DFT results

Q: What does DD-PBE0 on HSE06 geometries give for an Al-vacancy complex in Si (charge 0, spin 1/2, about C2h symmetry, nucleus: Si with 4 Si at 2.34 to 2.36 Å, 2.36 Å from the atom with the most spin, mean of 4 alike) (remark: sensitive to the k-mesh; the isotropic part lacks core polarization)?
A: The isotropic hyperfine constant a(²⁹Si) is -3.26 MHz and the axial spin-dipolar term b of the ²⁹Si A-tensor (A∥ = a_iso + 2b) is -2.27 MHz.